First-principles data

compound & space group & observed & functional & result \\
\hline
CdIn$_{2}$SeS$_{3}$ & #1 & - & MACE-MPA-0+D3(BJ) (machine-learned potential) & shear modulus (VRH average) 17.81 GPa; Young's modulus (Voigt–Reuss–Hill average) 46.00 GPa; largest normal-mode wavenumber at the simulation cell's Brillouin-zone center 309.5 1/cm; ΔE$_{mix}$ vs. I-4 CdIn$_{2}$Se$_{4}$ and I-4 CdIn$_{2}$S$_{4}$ 3.146 meV per atom; ν$_{H}$ 0.291; speed of sound (longitudinal, polycrystalline) 3.596 km s⁻¹ \\
PbSn$_{3}$O$_{8}$ & #65 & - & SevenNet-0 (machine-learned potential) & shear modulus (VRH average) 65.13 GPa; Young's modulus (Voigt–Reuss–Hill average) 170.9 GPa \\
WMoN$_{2}$ & #156 & - & SevenNet-0 (machine-learned potential) & shear modulus (VRH average) 32.00 GPa; Young's modulus (Voigt–Reuss–Hill average) 92.52 GPa; elastic stiffness c11 333.4 GPa; elastic stiffness c12 222.7 GPa; elastic stiffness c13 225.6 GPa; elastic stiffness c33 625.0 GPa \\
CdMgZnO$_{3}$ & #1 & - & MACE-MPA-0 (machine-learned potential) & shear modulus (VRH average) 30.40 GPa; Young's modulus (Voigt–Reuss–Hill average) 82.75 GPa; largest normal-mode wavenumber at the simulation cell's Brillouin-zone center 528.0 1/cm; ΔE$_{mix}$ vs. R3 CdZn$_{2}$O$_{3}$ and R3 CdMg$_{2}$O$_{3}$ -2.404 meV per atom; ν$_{H}$ 0.361; speed of sound (longitudinal, polycrystalline) 5.271 km s⁻¹ \\
Si$_{3}$Ge$_{3}$N$_{8}$ & #9 & - & MACE-MPA-0+D3(BJ) (machine-learned potential) & shear modulus (VRH average) 104.6 GPa; Young's modulus (Voigt–Reuss–Hill average) 265.3 GPa \\
NbW2Si6 & C2/m & - & PET-MAD-S 1.6 (machine-learned potential) & shear modulus (VRH average) 166.0 GPa; Young's modulus (Voigt–Reuss–Hill average) 381.9 GPa \\
HfZr$_{2}$In$_{3}$C$_{6}$ & #6 & - & PET-OMAD-S (machine-learned potential) & shear modulus (VRH average) 81.01 GPa; Young's modulus (Voigt–Reuss–Hill average) 210.3 GPa; largest normal-mode wavenumber at the simulation cell's Brillouin-zone center 600.8 1/cm; ΔE$_{mix}$ vs. P2/m ZrInC$_{2}$ and P2/m HfInC$_{2}$ -0.953 meV per atom \\
Mg4TeS3 & Pm-3m & - & PET-OMAD-S (machine-learned potential) & shear modulus (VRH average) 43.49 GPa; Young's modulus (Voigt–Reuss–Hill average) 106.8 GPa; largest normal-mode wavenumber at the simulation cell's Brillouin-zone center 337.3 1/cm; ΔE$_{mix}$ vs. Fm-3m MgTe and Fm-3m MgS 115.9 meV per atom; ν$_{H}$ 0.227; speed of sound (longitudinal, polycrystalline) 6.038 km s⁻¹ \\
InGa$_{3}$As$_{3}$Sb & #8 & - & MACE-MPA-0 (machine-learned potential) & shear modulus (VRH average) 25.70 GPa; Young's modulus (Voigt–Reuss–Hill average) 66.24 GPa; ν$_{H}$ 0.289; Vickers hardness (empirical model) 3.881 GPa; speed of sound (longitudinal, polycrystalline) 4.072 km s⁻¹; transverse wave speed c$_{T}$ in a polycrystalline solid 2.219 km s⁻¹ \\
Ga4Al2SbPAs4 & C2 & - & MACE-MPA-0 (machine-learned potential) & shear modulus (VRH average) 33.19 GPa; Young's modulus (Voigt–Reuss–Hill average) 85.42 GPa; largest normal-mode wavenumber at the simulation cell's Brillouin-zone center 378.8 1/cm; ΔE$_{mix}$ vs. C2 Ga$_{2}$AlPAs$_{2}$ and C2 Ga$_{2}$AlSbAs$_{2}$ 1.538 meV per atom \\
Ge5C3 & P-43m & - & MACE-MPA-0 (machine-learned potential) & shear modulus (VRH average) 60.10 GPa; Young's modulus (Voigt–Reuss–Hill average) 162.0 GPa; largest normal-mode wavenumber at the simulation cell's Brillouin-zone center 538.0 1/cm; mixing energy relative to C and Ge in the Fd-3m structure 505.0 meV per atom; ν$_{H}$ 0.348; Vickers hardness (empirical model) 9.075 GPa \\
TaSiC$_{2}$ & #160 & - & PET-MAD-S 1.6 (machine-learned potential) & shear modulus (VRH average) 107.2 GPa; Young's modulus (Voigt–Reuss–Hill average) 274.2 GPa; elastic stiffness c11 370.8 GPa; elastic stiffness c12 91.28 GPa; elastic stiffness c13 134.1 GPa; elastic stiffness c33 413.0 GPa \\
Ga$_{4}$AsP$_{3}$ & #215 & - & GFN1-xTB (tight binding) & shear modulus (VRH average) 34.61 GPa; Young's modulus (Voigt–Reuss–Hill average) 88.44 GPa; largest normal-mode wavenumber at the simulation cell's Brillouin-zone center 307.6 1/cm; ΔE$_{mix}$ vs. F-43m GaAs and F-43m GaP -15.86 meV per atom; ν$_{H}$ 0.278; Vickers hardness (empirical model) 5.227 GPa \\
Hf$_{3}$CoNiSi$_{3}$ & #36 & - & SevenNet-l3i5 (machine-learned potential) & shear modulus (VRH average) 68.41 GPa; Young's modulus (Voigt–Reuss–Hill average) 182.1 GPa; largest normal-mode wavenumber at the simulation cell's Brillouin-zone center 389.7 1/cm; ΔE$_{mix}$ vs. Cmcm Hf$_{3}$Co$_{2}$Si$_{3}$ and Cmcm Hf$_{3}$Ni$_{2}$Si$_{3}$ -1.639 meV per atom; ν$_{H}$ 0.331; speed of sound (longitudinal, polycrystalline) 5.194 km s⁻¹ \\
zinc-blende GaAs & #216 & shear modulus = 46.6 GPa, Young's modulus = 117 GPa, C11 = 119 GPa (zincblende, 300 K, recommended value), C12 = 53.8 GPa (cubic, single crystal), C44 = 60 GPa (cubic), Poisson's ratio = 0.23 & LDA & shear modulus (VRH average) 45.99 GPa; Young's modulus (Voigt–Reuss–Hill average) 114.2 GPa; elastic stiffness c11 116.7 GPa; elastic stiffness c12 52.15 GPa; elastic stiffness c44 58.32 GPa; ν$_{H}$ 0.242 \\
marcasite-type OsP$_{2}$ & #58 & - & PBEsol & shear modulus (VRH average) 164.4 GPa; Young's modulus (Voigt–Reuss–Hill average) 397.6 GPa; ν$_{H}$ 0.209; speed of sound (longitudinal, polycrystalline) 6.827 km s⁻¹; transverse wave speed c$_{T}$ in a polycrystalline solid 4.141 km s⁻¹; elastic Debye temperature θ$_{D}$ 557.9 K \\